K₆O₂Se(11-20) [P-31m] (13.8 Å thick) was studied in DFT (PBEsol), where its surface energy equals 0.3 J/m2. Within MACE-MPA-0 (machine-learned potential), BaCaO₂(0 1 0) [Pnma] (7.3 Å thick) is found to have a surface energy of 0.8 J/m2. NiAg₈(1 1 0) [I4/mmm] (12.0 Å thick) was studied in HSE06 hybrid DFT (remark: doubtful: it includes the strain energy of another functional's geometry), where its surface energy equals 0.8 J/m2. The (001) surface of VTaO4 [P21/c] (10.0 Å film) was studied in HSE06 hybrid DFT, where its surface energy equals 1.4 J/m2. MoNiB₂(0 0 1) [Pnma] (4.5 Å thick) was studied in HSE06 hybrid DFT (remark: doubtful: it includes the strain energy of another functional's geometry), where its surface energy equals 2.3 J/m2. Li₂Ba₂PSb(11-20) [P-6m2] (4.7 Å thick) was studied in r2SCAN meta-GGA, where its surface energy equals 0.5 J/m2. Cu₅Ge(1 0 0) [C2/m] (7.6 Å thick) was studied in r2SCAN meta-GGA, where its surface energy equals 1.5 J/m2. Mg₄IrPtSi₂(11-20) [P-6m2] (8.4 Å thick) was studied in DFT (PBEsol), where its surface energy equals 1.4 J/m2.